| compound | space group | case | method | remark | result |
|---|---|---|---|---|---|
| monoclinic Cd3HgZn4S8 | Pm | Au_{Zn} (site 1 of 4), 1 in 8 | r2SCAN | doubtful: the moment doesn't fit the electron count, so bands are partly filled on this k-mesh | cell spin magnetic moment 0.728 μB; largest single-site spin moment (m_max) 0.176 μB |
| MgPdAuZn | - | (110) film, about 13 Å thick, with Cu for the outermost Au | r2SCAN | - | electronic DOS in a window of about ±0.2 eV centered on the Fermi energy 0.378 states/eV per atom |